crystal & system & method & remark & Hf(film)–Ir(electrode) contacts per unit interface area [per nm²] & shortest distance from a film hafnium atom to an electrode iridium atom [Å] & average contact length d$_{avg}$ from hafnium in the film to iridium in the electrode [Å] \\
\hline
MFM capacitor at V = 0 (film: Pca21 Hf$_{0.5}$Zr$_{0.5}$O$_2$ (001), both electrodes: IrO$_2$ (100) with O termination) & 8 cation planes thick, ordered alloy, rutile IrO2 strained to fit the film, abrupt single-domain model, polarization counted from cubic fluorite, with 1/2 O added for each outermost cation at its top interface, polarized toward the top interface, at the interface that the polarization points away from & r²SCAN+rVV10 & not checked against measurements; an electrode reconstructed & 6.3 & 3.11 & 3.30 \\